First-principles data

[GGA-PBEsol] BaTeSe2 in C2/c, neutral Se vacancy, 32-atom cell: largest shift of a host atom = 0.344 Å
[r²SCAN] HfVGa in P4/nmm, (100) surface, 7.4 Å film: mean distance to the nearest neighbour = 2.598 Å, distance between the film's outermost nuclei = 5.803 Å, shortest distance between two atoms = 2.491 Å
[r²SCAN] HfBaP2O8 in C2/m: formation energy = -3.18 eV per atom
[GGA-PBEsol] Ta2NaKO6 in P4/mmm: mean electron effective mass = 0.39 electron masses
[PBEsol+D3(BJ)] In2SeS in P63mc, two-dimensional crystal, 1 ML: calculated smallest direct gap = 1.725 eV
[HSE] Ga4InSb5(100) surface in I-4, 14.7 Å thick film: calculated band gap = 1.09 eV
[r²SCAN] Mo3NbTa2(110) surface in P4/mmm, 9.0 Å thick film: surface energy = 2.83 J/m²
[r2SCAN+SOC] V3WTa2C6 in C2/m, Ta_{V} (q = 0) (site 2 of 2), 24-atom supercell, referenced to the pure elements: formation energy = -0.22 eV
[HSE] Sr4Bi2S in I4/mmm: calculated band gap = 0.84 eV
[DFT-LDA] NaSe2 in I-42d, S substituting for Se (4-fold site), 1 in 32: calculated widest gap near the Fermi level = 1.107 eV, calculated gap between filled and empty levels = 1.107 eV
[GGA-PBEsol] Pd2SrAs3P in Imm2: volume = 21.7 Å³ per atom
[HSE] SnAlO3(10-10) surface in P-31m, 8.6 Å thick film: calculated band gap = 3.56 eV
[PET-OMat-S (machine-learned potential)] W3Fe in Fm-3m: longitudinal speed of sound in a polycrystal = 4.526 km/s, transverse speed of sound in a polycrystal = 2.177 km/s, elastic Debye temperature = 296.8 K
[GGA-PBEsol] PtPdCa2O6 in P312: static dielectric constant = 10.5
[HSE] MgLaAgSi2 in I-4m2, (100) surface, 4.2 Å film (remark: doubtful): electron affinity = 2.99 eV
[rev-vdW-DF2] CuPd2Zr(100) surface in Pmmn, 9.1 Å thick film (remark: doubtful: it includes the strain energy of another functional's geometry): surface energy = 1.81 J/m²
[GGA-PBEsol] K3Cs3Te2SSe3 in R3: formation energy = -0.90 eV per atom
[rSCAN] Ca2NBr in R-3m: calculated smallest direct gap = 2.764 eV
[HSE12s] RbHS(11-20) surface in R3m, 15.5 Å thick film: electron affinity = 1.42 eV
[r2SCAN+D3(BJ)-ATM] Ba2SrCaSe4 in P2/m, As substituting for Se (next to 3 Ba, 2 Ca and 1 Sr), 1 in 24: net spin moment of the cell = 1 μB, largest spin moment on one atom = 0.598 μB
[r²SCAN] AlCuZr(10-10) surface in P-62m, 17.0 Å thick film: density of states within about 0.2 eV of the Fermi level = 0.649 states/eV per atom
[GGA-PBEsol] Sc5Y2N7(001) surface in C2/m, 14.3 Å thick film: ionization potential = 3.93 eV
[SG4] Lu2S2Te in Immm, (010) surface, 13.1 Å film: electron affinity = 3.48 eV
[vdW-DF-cx] Ni2YMgSi2(10-10) surface in P-3m1, 13.9 Å thick film: calculated band gap = 0.00 eV
[r²SCAN] CuY8Te4Se3 in R-3m, V_{Y} (q = 0) (next to 1 Cu, 2 Se and 3 Te), 32 atoms/cell: density of states within about 0.4 eV of the Fermi level = 0.439 states/eV per atom
[PET-OMAD-S (machine-learned potential)] Zn3Sc2Si in Fmmm, V_{Zn} (q = 0) (site 2 of 2), 36-atom supercell, referenced to the pure elements: formation energy = 1.37 eV
[r2SCAN+SOC] Sn4Sr in Cmcm (remark: doubtful: it includes the strain energy of another functional's geometry): formation energy = -0.29 eV per atom
[r²SCAN] AcNaTe2, (11-20) slab, thickness ≈ 9 Å, indexed as {110} in the underlying cubic cell, La substituted for the outermost Ac: ionization potential = 4.87 eV
[GGA-PBEsol] Zn4IrSc5 in P4/mmm (remark: without LO-TO splitting): highest zone-center phonon frequency = 274 cm⁻¹
[MS-B86bl] Ga3NPAs in P3m1, V_{P} (q = 0) (site 1 of 2), 48 atoms/cell: largest spin moment on one atom = 0.114 μB
[HSE] CuPdHf4 in Cmmm: density of states within about 0.4 eV of the Fermi level = 0.490 states/eV per atom
[r²SCAN] TiCoNiZn in I-4m2, (100) surface, 5.8 Å film: work function = 4.35 eV